{"formula": "bare Mo(110)", "case": "band of the N-N stretch of NH2 bonded to Mo and N (mixed with the skeletal bend at Mo bonded to 10 Mo and N; one mode per cell) at the reacting site after the step N2H4 → NHNH2* + H* (N2H4 dissociates at a bond to H), 1.1 nm² cell", "xc": "rev-vdW-DF2", "remark": "the product may have lower forms", "mean length of the stretching bonds [Å]": 1.458}
{"formula": "hydroxylated α-Al2O3(0001), with 15.3 bridging OH per nm²", "case": "band of the Hf-O stretch of OH bonded to Hf (mixed with the motion of the slab's own bonds; 3 modes per cell) at the reacting site before the step O-H* + O-Hf(OH)3* → (O)2Hf(OH)2* + H2O (earlier: HfCl4 binds at O-H and loses Cl as HCl, then H2O replaces the grafted group's Cl with OH, releasing HCl (three times)), 1.4 nm² cell", "xc": "rev-vdW-DF2", "mean length of the stretching bonds [Å]": 2.009}
{"formula": "bare InP(110) surface", "case": "band of the antisymmetric C-H stretch of CH3 bonded to N (the lower in wavenumber of 2 such; one mode per cell) at the reacting site after the step SiMe3(NMe2) → SiMe3* + NMe2*, 1.5 nm² cell", "xc": "GGA-PBEsol", "remark": "the product may have lower forms", "mean length of the stretching bonds [Å]": 1.115}
{"formula": "hydroxylated monoclinic HfO2(001), with 7.6 bridging OH per nm²", "case": "band of the O-H stretch of OH bonded to two Hf (2 modes per cell) at the reacting site after the step O-H* + O-HfCl3* → (O)2HfCl2* + HCl (earlier: HfCl4 binds at O-H and loses Cl as HCl; one surface proton had also moved), 1.1 nm² cell", "xc": "GGA-PBEsol", "remark": "the product may have lower forms", "mean length of the stretching bonds [Å]": 0.971}
{"formula": "α-cristobalite SiO₂(101) slab bearing 4.9 single silanols (≡Si-OH) per square nanometer of surface", "case": "band of the Hf-O stretch of OH bonded to Hf (the higher in wavenumber of 2 such; one mode per cell) at the reacting site before the step Hf-O-H* + SiMe3(NMe2) → Hf-O-SiMe3* + HNMe2 (earlier: HfCl4 binds at O-H and loses Cl as HCl, then H2O replaces the grafted group's Cl with OH, releasing HCl (three times)), 1.6 nm² cell", "xc": "r2SCAN+rVV10", "mean length of the stretching bonds [Å]": 1.919, "Cartesian force constant between the bond's two atoms (along the bond) [eV/Å²]": 24.9}
{"formula": "(0001) face of beta-Si₃N₄ carrying 6.0 NH₂ sites and 6.0 NH sites per nm²", "case": "band of the symmetric N-H stretch of NH2 bonded to Hf (3 modes per cell) at the reacting site after the step N-HfCl(NH2)2* + NH3 → N-Hf(NH2)3* + HCl (earlier: HfCl4 binds at N-H and loses Cl as HCl, then NH3 replaces the grafted group's Cl with NH2, releasing HCl (twice)), 1.5 nm² cell", "xc": "rev-vdW-DF2", "remark": "the product may have lower forms", "mean length of the stretching bonds [Å]": 1.023}
{"formula": "bare Cu2O(111)", "case": "band of the antisymmetric Cu-O stretch of O bonded to three Cu and Hf (one mode per cell) at the reacting site after the step HfCl4 → HfCl3* + Cl*, 1.2 nm² cell", "xc": "rev-vdW-DF2", "remark": "another termination may be more stable; the product may have lower forms", "mean length of the stretching bonds [Å]": 1.862}
{"formula": "anatase TiO₂(101), bare", "case": "band of the Mo-O stretch of O bonded to Mo and two Ti (one mode per cell) at the reacting site after the step MoO2Cl2 → MoO2Cl* + Cl*, 1.2 nm² cell", "xc": "rev-vdW-DF2", "remark": "the product may have lower forms", "mean length of the stretching bonds [Å]": 1.827}
{"formula": "uncovered (110) face of tungsten", "case": "band of the C-O stretch of O bonded to C and W (mixed with the umbrella of CH3 bonded to C; the lower in wavenumber of 2 such; 2 modes per cell) at the reacting site after the step Ru(dmbd)(CO)3 → Ru(dmbd)(CO)2* + CO* (dmbd = 2,3-dimethylbutadiene), 1.1 nm² cell", "xc": "GGA-PBEsol", "remark": "the product may have lower forms", "mean length of the stretching bonds [Å]": 1.274}
{"formula": "otherwise hydrogen-saturated 2×1 silicon (001) surface", "case": "band of the antisymmetric Ge-H stretch of GeH2 bonded to two Ge (one mode per cell) at the reacting site after the step Ge2H6(g) → Ge2H5* + H* (at the two atoms of one dimer (bare Si and bare Ge)), 2.4 nm² cell", "xc": "rev-vdW-DF2", "remark": "the product may have lower forms", "mean length of the stretching bonds [Å]": 1.546}
{"formula": "uncovered (0001) face of ruthenium", "case": "band of the symmetric Ru-C stretch of CH3 bonded to three Ru (one mode per cell) at the reacting site after the step OMe* → O* + CH3* (earlier: OMe is adsorbed alone), 1.0 nm² cell", "xc": "r2SCAN+rVV10", "remark": "the product may have lower forms", "mean length of the stretching bonds [Å]": 2.289, "Cartesian force constant between the bond's two atoms (along the bond) [eV/Å²]": 2.1}